crystal; system; theory; remark; result
tetragonal (P42/nmc) HfO2:La with La at a cation-site fraction of 6.25% and compensating V_O at an O-site fraction of 1.56%; epitaxial constraint: polar phase (111), biaxial strain +2%, orientation of lowest energy for this phase, 1 SQS, Hf30La2O63; r²SCAN+rVV10; the tetragonal cell is distorted, and is tetragonal only on average; "effective coordination number (ECN) of La 7.6; mean bond distance of La to its bonded neighbours 2.444 Å; effective coordination number (ECN) of Hf 6.5; mean bond distance of Hf to its bonded neighbours 2.132 Å; effective coordination number (ECN) of O 3.3; mean bond distance of O to its bonded neighbours 2.143 Å"
La/Al co-substituted Sr3Ti2O7 (Ruddlesden-Popper phase, 2 La replacing Sr and 2 Al replacing Ti in 2 f.u.); lowest arrangement found, stress-free, space group Cmcm; r²SCAN+rVV10; not checked against measurements; "ECN of La 12.0; maximum La displacement from the ideal position 0.01 Å; average Al–ligand bond length 1.901 Å; shortest Al–ligand distance 1.892 Å; ECN of Al 6; maximum Al displacement from the ideal position 0.05 Å"
Pca2₁ Hf0.5Zr0.5O2 with 6.25% La on cation sites, compensated by vacancies on 1.56% of O sites; (111) film, -1% epitaxial strain, one Hf15Zr15La2O63 SQS supercell; r²SCAN+rVV10; -; "effective coordination number (ECN) of La 6.6; mean bond distance of La to its bonded neighbours 2.387 Å; effective coordination number (ECN) of Hf 6.7; mean bond distance of Hf to its bonded neighbours 2.126 Å; effective coordination number (ECN) of Zr 6.6; mean bond distance of Zr to its bonded neighbours 2.135 Å"
polar orthorhombic (Pca21) HfO2 with La on 12.5% of the cation sites, Ti on 6.25% of the cation sites and compensating vacancies on 3.12% of the O sites; stress-free, one quasi-random Hf26La4Ti2O62 cell; r²SCAN+rVV10; the polar phase is strongly distorted; "effective coordination number (ECN) of La 6.6; mean bond distance of La to its bonded neighbours 2.411 Å; effective coordination number (ECN) of Hf 6.3; mean bond distance of Hf to its bonded neighbours 2.118 Å; effective coordination number (ECN) of Ti 5.4; mean bond distance of Ti to its bonded neighbours 1.961 Å"